According to GGA-PBEsol, K2TaNbO6 (Imm2) (+1% biaxial strain in the (010) plane) has an energy relative to the unstrained structure of 2.070 meV/atom and an average in-plane normal stress (+ tensile, − compressive) of 2.542 GPa.